| Crystal | Space group | Method | Highest phonon energy [meV] |
|---|---|---|---|
| CdPd$_{2}$Sm$_{2}$ | P4/mbm | r2SCAN | 19 |